monoclinic Ga<sub>6</sub>AlInAs<sub>6</sub>Sb<sub>2</sub> (Pm, No. 6) was studied in GGA-PBEsol, where its ΔE<sub>mix</sub> vs. R3m Ga<sub>3</sub>AlAs<sub>3</sub>Sb and R3m Ga<sub>3</sub>InAs<sub>3</sub>Sb equals -1.675 meV atom⁻¹.